Q: What does GGA-PBEsol give for the band of the antisymmetric deformation of SiH3 bonded to O (2 modes per cell) at the reacting site after the step O-H* + SiH3(NiPr2) → O-SiH3* + HNiPr2 on (101) surface of α-cristobalite SiO2 with 4.9 Q³ silanols/nm² (1.6 nm² supercell) (remark: not checked against measurements; another conformer than in r2SCAN+rVV10; the product may have lower forms)?
A: The infrared intensity (per cell, field normal to the surface) is 76 km/mol.

Q: What does r²SCAN give for an O atom (bonded to 3 Ga; to 4 Ga without the defect; 2.88 Å from the defect) at interstitial H (charge -1; as H on metal; nearest metals Ga at 1.5 Å, Ga at 2.5 Å, Ga at 2.8 Å, Ga at 3.2 Å and Ga at 3.4 Å) in amorphous Ga2O3 (remark: such values missed their lab check; a learned potential made the glass; usually not the lowest form at this charge)?
A: The quadrupole coupling C_Q of ¹⁷O is 4.91 MHz and the field-gradient asymmetry η is 0.37.

Task: estimate the optB88-vdW on rev-vdW-DF2 geometries result for an ordered monolayer of the thiol C11H25NS (R-SH → RS* + ½ H2, R = 11-aminoundecyl) on bare (100) surface of TiN (Γ = 3.2 molecules nm⁻², 2/cell) (remark: this kind of calculation missed its lab check; such changes were mostly too negative; noisy by about 0.05 eV).
Answer: change in work function on coating -0.11 eV

Q: What does HSE06 give for the Si-site vacancy in the interface region of Al2O3 on a 4H-SiC(0001) substrate (3.3 Å inside 4H-SiC from interface 1, where its Si face (0001) meets Al2O3, site bonded to 4 C) (remark: one site in one model; this method missed its lab check)?
A: The isotropic C-13 hyperfine coupling of the atom with the most spin (charge state -2) is 67.8 MHz.

Task: estimate the r²SCAN result for polar o-HfO2 with 12.5% of the cations replaced by Al and 3.12% of the O sites left vacant as compensation ((111) film, 0% biaxial strain, Hf28Al4O62 SQS cell, homogeneous polarization switching via Pbcm with O crossing the cation planes) (remark: not checked against measurements; a more distorted form of the stress-free polar phase is lower).
Answer: switching barrier 200.4 meV per formula unit, energy of the reversed state relative to the start, with the dopants left in place 23.3 meV per formula unit and spontaneous polarization (half the charge switched along c) 86.5 μC/cm²

Q: What does optB88-vdW on rev-vdW-DF2 geometries give for an ordered monolayer of the sulfonic acid C6H6O3S (R-SO3H → RSO3* + ½ H2, R = phenyl) on bare Ru(0001) (3.97 molecules per nm², 2 per cell) (remark: not checked against measurements)?
A: The reaction energy per molecule (from the uncoated surface and the gas, negative if favourable) is -2.31 eV.

Task: estimate the r2SCAN on HSE06 geometries result for Zr on In's site next to interstitial O in bixbyite In2O3 [Ia-3] (charge 0, spin 1/2, on the In site with 6 O at a mean 2.19 Å, about C1 symmetry, nucleus: In with 6 O at 2.12 to 2.27 Å, 2.59 Å from the atom with the most spin) (remark: this charge is never the stable one; the sign means little, as η is near 1).
Answer: quadrupole coupling eQVzz/h of ¹¹⁵In 150 MHz

Task: estimate the PBEsol on HSE06 geometries result for the Zr_Hf–Zr_Hf complex in m-hafnium dioxide (charge -1, spin 1/2, about C1 symmetry, nucleus: Zr with 7 O at 2.09 to 2.30 Å, part of the defect and with the most spin) (remark: hardly checked against measurements for such a metal; much of the isotropic part may be the PAW potential's error; the isotropic part is numerically unsure by about 3 MHz; the orbital term is left out, and may be large; the isotropic part lacks core polarization).
Answer: isotropic ⁹¹Zr hyperfine coupling a 34.1 MHz

Task: estimate the r2SCAN+rVV10//rev-vdW-DF2 result for SiCl3F* on Si-terminated ZrSi2(021) (c < a < b) (remark: the same calculation in rev-vdW-DF2 missed its lab check on binding energies).
Answer: harmonic free energy of adsorption at 10 Pa (200 °C) 0.84 eV, harmonic free energy of adsorption at 10 Pa (300 °C) 1.08 eV and harmonic free energy of adsorption at 10 Pa (400 °C) 1.31 eV

Q: What does rev-vdW-DF2//r2SCAN+rVV10 give for the reaction Ga(C2H5)3(g) → Ga(C2H5)2* + C2H5* (dissociative adsorption; Ga(C2H5)2 goes to the Sb atom and C2H5 to the Al atom) at two bonded surface atoms (bare Al and bare Sb) on clean AlSb (110) facet (surface cell area 1.61 nm²) (remark: not checked against measurements)?
A: The adsorption energy before reaction (negative if bound) is -1.01 eV and the reaction energy (from the separated reactants to the product) is -1.53 eV.

Q: What does HSE06 give for V_O near the a-SiO2/β-Ga2O3(-201) interface (1.7 Å from interface 1 on the β-Ga2O3 side, 3-fold Ga-coordinated site) (remark: one site in one model; a metastable level; this method missed its lab check; includes rebonding)?
A: The vertical level above valence band of β-Ga2O3 (charge +1 to 0) is 4.59 eV, the relaxation energy after the vertical transition (charge +1 to 0) is 1.74 eV, the vertical level above valence band of β-Ga2O3 (charge 0 to +1) is 1.22 eV, the relaxation energy after the vertical transition (charge 0 to +1) is 1.62 eV and the mass-weighted displacement ΔQ between the charge states (+1/0) is 12.7 amu^½ Å.

Task: estimate the DD-r2SCAN result for the Fe_Ti defect in anatase titania [I4_1/amd, no. 141] (net magnetization 4 μB (q = +2), 3 μB (q = +1)) (remark: the same atoms are lower as another defect; the spin is unsure; the host itself traps this carrier about as well).
Answer: transition level above valence band (+2/+1) 0.93 eV and transition level below conduction band (+2/+1) 3.04 eV

Task: estimate the PBE0-D3(BJ)//ωB97X-D3(BJ) result for the gas-phase abstraction Rh(EtCp)(CO)2 + Cl → Rh(cyclo[C(CH2CH2)CHCHCHCH])(CO)2 + HCl (remark: the same calculation in ωB97M-V missed its lab check on activation energies; the saddle lies below the separated products).
Answer: activation enthalpy at 298 K (from separated reactants, doublet path) -35.0 kJ/mol

Task: estimate the r²SCAN result for a self-supporting film (orientation (0001), thickness 2.99 nm) of Cu2Al3 [P-3m1, no. 164] (30 atomic layers thick, Al surface and Cu subsurface layers on each side, 0.95 Å apart before relaxation) (remark: magnetic here, unlike the bulk, perhaps spuriously; another spin state competes).
Answer: largest atomic magnetic moment 0.06 μB, lowest atomic magnetic moment (negative if opposed to the largest) 0.00 μB and net sum of the atomic magnetic moments (per 30-atom cell) 0.20 μB

Q: What does PBEsol at r2SCAN's lattice give for the Al_La–Sr_La complex in hexagonal lanthanum(III) oxide [P-3m1, no. 164] (charge -1, C1 but nearly Cs symmetry, local vibrational mode: the 3rd highest of 4) (remark: its lab check passed, but had no case like this)?
A: The harmonic wavenumber is 637 cm-1.

Q: What does r2SCAN ΔSCF on r2SCAN+rVV10 geometries give for an O atom (bonded to C, and to Co of the surface; one of 2 alike) of intact adsorbed tricarbonyl(1,3-cyclohexadiene)ruthenium on clean Co(0001) (θ = 1.19 nm⁻²) (remark: its lab check passed, but had no case like this)?
A: The core-level O 1s binding energy (from the Fermi level, calibrated to one measured line) is 530.80 eV.

Q: What does HSE06 give for the Y_Zr–Y_Zr complex in zirconium orthosilicate (ZrSiO4) [I4_1/amd, no. 141] (charge -1, spin 1/2, about Cs symmetry, nucleus: O with 1 Si at 1.62 Å, 1 Zr at 2.11 Å and 1 Y at 2.39 Å, 2.85 Å from the atom with the most spin, mean of 2 alike)?
A: The principal ¹⁷O hyperfine value (smallest in size) is 1.22 MHz, the principal ¹⁷O hyperfine value (middle in size) is 1.34 MHz, the principal ¹⁷O hyperfine value (largest in size) is -11.3 MHz and the core-polarization part of the isotropic ¹⁷O hyperfine coupling is 3.30 MHz.

Task: estimate the HSE06 result for La,Sc-codoped polar orthorhombic (Pca2_1) ZrO2 with La on 3.12% and Sc on 3.12% of the cation sites and compensating vacancies on 1.56% of the O sites (stress-free, Zr30LaScO63 SQS supercell, one configuration) (remark: not checked against measurements).
Answer: calculated band gap (counting any defect levels) 4.92 eV

Q: What does r²SCAN give for an O atom (bonded to 1 In and 2 Ga; 3.66 Å from the defect) at an O vacancy holding one H (charge -1; as H on metal; the missing O was bonded to 2 In and 1 Zn; nearest metals In at 1.5 Å, In at 1.8 Å, Zn at 2.1 Å, Ga at 3.3 Å and Zn at 3.5 Å) in InGaZnO4 (amorphous, low density, 5.24 g/cm³) (remark: not checked against measurements; a learned potential made the glass; it may ionize in a larger cell; metals trap two of the electrons, and in HSE06 such forms are almost never as stable as charge +1; without the cell's charged background, about 0.2 eV higher per unit of positive charge; with the core hole its sign may differ)?
A: The initial-state O 1s binding-energy shift (relative to its element's mean in the defect-free film) is 0.09 eV and the initial-state O 1s binding-energy shift (relative to the same atom without the defect) is 0.02 eV.

Task: estimate the r²SCAN result for an O atom (bonded to 2 In and 2 Ga; 2.46 Å from the defect) at an O vacancy holding two H (charge +2; as one H on metal and a hydroxyl; the missing O was bonded to 3 In and 1 Ga; nearest metals Ga at 2.0 Å, In at 2.1 Å, In at 2.2 Å, In at 2.4 Å and In at 3.6 Å) in a-InGaO (In:Ga = 3:1) (remark: such values missed their lab check; a learned potential made the glass; the sign means little, as η is near 1).
Answer: quadrupole coupling C_Q of ¹⁷O 3.25 MHz and field-gradient asymmetry η 0.98

Q: What does transition-state theory on r2SCAN+rVV10 give for a single Ni adatom at an A step (with a square microfacet) of Ir(111) (remark: this method missed its lab check on barriers; functionals disagree on its spin; the prefactor is assumed, and may be tenfold off)?
A: The rate per path of descending the step by exchange (25 °C) is 0.00047 s⁻¹, the rate per path of descending the step by exchange (100 °C) is 0.70 s⁻¹, the rate per path of descending the step by exchange (250 °C) is 2900 s⁻¹ and the rate per path of descending the step by exchange (400 °C) is 290000 s⁻¹.

Q: What does ωB97M-V//ωB97X-D3(BJ) give for the reactant complex of the gas-phase silylation Co(acac)2 + SiHCl3 → Co(SiCl3)(acac) + Hacac (quartet; Hacac: acetylacetone (enol), acac: acetylacetonate) (remark: not checked against measurements)?
A: The enthalpy at 298 K relative to the separated reactants is -26.8 kJ/mol.

Q: What does ωB97M-V with measured sublimation enthalpies give for the reaction WH2Cp2(g) + 2 NH3(g) → W(s) + 4 C2H4(g) + 2 HCN(g) (remark: this method missed its lab check)?
A: The reaction enthalpy at 298 K is 2.99 eV.

Q: What does r²SCAN give for a Zn atom (bonded to 4 O at 1.90 to 2.09 Å) in a-GaZnO (Ga:Zn = 1:1) (non-defective cell, melt-quench realization 6) (remark: such values missed their lab check; a learned potential made the glass)?
A: The quadrupole coupling C_Q of ⁶⁷Zn is 19.2 MHz and the field-gradient asymmetry η is 0.73.